Simulation summary

With r2SCAN, we obtain for an O atom (bonded to 2 Ga and 1 Zn; 1.50 Å from the defect) at interstitial H (charge +1; as a hydroxyl; nearest metals Zn at 2.5 Å, Zn at 2.5 Å, In at 2.5 Å, Ga at 2.8 Å and Ga at 2.8 Å) in amorphous In-Ga-Zn-O (In:Ga:Zn = 4:2:3) (remark: such values missed their lab check; a learned potential made the glass) a quadrupole coupling C_Q of ¹⁷O of 3.88 MHz and a field-gradient asymmetry η of 0.89. Calculations on an O atom (bonded to 2 In and 1 Ga; 2.69 Å from the defect) at an O vacancy holding one H (charge -1; as H on metal; the missing O was bonded to 2 In and 1 Ga; nearest metals Ga at 1.6 Å, In at 2.3 Å, Ga at 3.3 Å, In at 3.6 Å and In at 3.7 Å) in low-density amorphous structure of InGaZnO₄ at 4.75 grams per cubic centimetre with LAK on r2SCAN geometries (remark: such values missed their lab check; a learned potential made the glass; metals trap two of the electrons, and in HSE06 such forms are almost never as stable as charge +1) yield a quadrupole coupling C_Q of ¹⁷O of 5.13 MHz. Calculations on an O atom (bonded to 1 In and 2 Ga; 3.56 Å from the defect) at an O vacancy holding one H (charge -1; as H on metal; the missing O was bonded to 1 In and 2 Ga; nearest metals Ga at 2.0 Å, In at 2.1 Å, Ga at 2.2 Å, Ga at 2.6 Å and Ga at 3.4 Å) in amorphous In-Ga-Zn oxide (In:Ga:Zn = 2:3:1) with r2SCAN (remark: such values missed their lab check; a learned potential made the glass; it may ionize in a larger cell; metals trap two of the electrons, and in HSE06 such forms are almost never as stable as charge +1) yield a quadrupole coupling C_Q of ¹⁷O of 3.29 MHz and a field-gradient asymmetry η of 0.48. Calculations on an O atom (bonded to 4 In; 2.86 Å from the defect) at an O vacancy holding two H (charge 0; as two H on metals; the missing O was bonded to 2 In and 2 Ga; nearest metals Ga at 2.1 Å, In at 2.1 Å, Ga at 2.2 Å, In at 2.5 Å and Ga at 3.3 Å) in amorphous InGaO_x (In/Ga = 3/1) with HSE06 on r2SCAN geometries (remark: such values missed their lab check; a learned potential made the glass) yield a quadrupole coupling C_Q of ¹⁷O of 1.72 MHz. With HSE06 on r2SCAN geometries, we obtain for an O atom (bonded to 1 In and 2 Ga; 2.52 Å from the defect) at an O vacancy holding two H (charge 0; as two H on metals; the missing O was bonded to 1 In and 3 Ga; nearest metals Ga at 2.1 Å, Ga at 2.1 Å, In at 2.3 Å, Ga at 2.8 Å and In at 3.5 Å) in amorphous InGaO_x (In/Ga = 1/5) (remark: such values missed their lab check; a learned potential made the glass) a quadrupole coupling C_Q of ¹⁷O of 4.70 MHz. Calculations on an O atom (neighbours Zn at 1.97 Å (which has 3 O), In at 2.12 Å (5 O), In at 2.23 Å (5 O), In at 2.27 Å (6 O); 2.7 Å from the defect) at an O vacancy (charge +2; the missing O was bonded to 2 In and 2 Zn; nearest metals Zn at 2.3 Å, In at 2.5 Å, In at 2.7 Å, Zn at 3.1 Å and Zn at 3.2 Å) in amorphous InZnO_x (In/Zn = 1/1) with HSE06 on r2SCAN geometries (remark: such values missed their lab check; a learned potential made the glass) yield a quadrupole coupling C_Q of ¹⁷O of -2.23 MHz and a field-gradient asymmetry η of 0.32. With HSE06 on r2SCAN geometries, we obtain for an O atom (bonded to 3 Ga; to 4 Ga without the defect; 2.19 Å from the defect) at an O vacancy (charge +2; the missing O was bonded to 3 Ga; nearest metals Ga at 2.1 Å, Ga at 2.4 Å, Ga at 3.0 Å, Ga at 3.2 Å and Ga at 3.5 Å) in amorphous Ga2O3 (remark: such values missed their lab check; a learned potential made the glass; the structure isn't a minimum in HSE06; includes a lasting rearrangement of the glass) a quadrupole coupling C_Q of ¹⁷O of 7.01 MHz. Calculations on an O atom (bonded to 3 In; 2.80 Å from the defect) at an O vacancy (charge 0; the missing O was bonded to 1 In, 1 Ga and 2 Zn; nearest metals Ga at 1.8 Å, Zn at 1.9 Å, Zn at 2.4 Å, In at 2.5 Å and In at 3.4 Å) in amorphous In-Ga-Zn-O (In:Ga:Zn = 3:1:2) with HSE06 on r2SCAN geometries (remark: such values missed their lab check; a learned potential made the glass) yield a quadrupole coupling C_Q of ¹⁷O of -5.24 MHz. Calculations on an O atom (bonded to 1 In and 3 Zn; 3.07 Å from the defect) at an O vacancy holding one H (charge -1; as H on metal; the missing O was bonded to 2 In, 1 Ga and 1 Zn; nearest metals In at 2.1 Å, Zn at 2.1 Å, Ga at 2.1 Å, In at 2.2 Å and Zn at 3.3 Å) in amorphous In-Ga-Zn-O (In:Ga:Zn = 2:1:3) with r2SCAN (remark: such values missed their lab check; a learned potential made the glass; metals trap two of the electrons, and in HSE06 such forms are almost never as stable as charge +1; includes a lasting rearrangement of the glass) yield a quadrupole coupling C_Q of ¹⁷O of 1.75 MHz and a field-gradient asymmetry η of 0.67. Calculations on an O atom (bonded to 2 In and 2 Ga at 1.95 to 2.28 Å) in amorphous In-Ga-Zn-O (In:Ga:Zn = 4:1:1) (defect-free quenched configuration #1) with r2SCAN (remark: such values missed their lab check; a learned potential made the glass) yield a quadrupole coupling C_Q of ¹⁷O of 1.95 MHz and a field-gradient asymmetry η of 0.12. With HSE06 on r2SCAN geometries, we obtain for an O atom (bonded to 4 Zn at 1.98 to 2.05 Å) in amorphous In-Ga-Zn-O (In:Ga:Zn = 1:1:4) (defect-free quenched configuration #4) (remark: such values missed their lab check; a learned potential made the glass) a quadrupole coupling C_Q of ¹⁷O of 2.07 MHz.